| formula | system | method | remark | intra-adsorbate Cu–O bond length [Å] | maximum C–F bond distance in the adsorbate [Å] |
|---|---|---|---|---|---|
| Cu(hfac)(cod) adsorbed on Al-terminated θ-CuAl2(001) precovered with 1.6 CH3CH(CH2)CH3 per nm² | 1.83 nm² cell, cod: 1,5-cyclooctadiene, hfac: hexafluoroacetylacetonate | rev-vdW-DF2 | the surface itself rearranges; an adsorbed state may be short-lived; it may split as it lands; the layer has a lower arrangement that the search missed | 2.14 | 1.37 |